{"formula": "ordered Cd0.4Hg0.2Mg0.4S0.8Se0.2", "sg": "C2", "case": "C2 ordering, 61% unlike pairs", "xc": "MVS", "calculated band gap [eV]": 0.90}
{"formula": "La2SnBr2", "sg": "R-3m", "xc": "r²SCAN+D3(BJ)", "hole mass (harmonic mean over directions) [m_e]": 0.676}
{"formula": "NbRuCoAl9", "sg": "R3", "xc": "PBEsol", "volume [Å³/atom]": 14.8}
{"formula": "PbSnZnSe3", "sg": "P3m1", "xc": "HSE06", "volume [Å³/atom]": 32.9}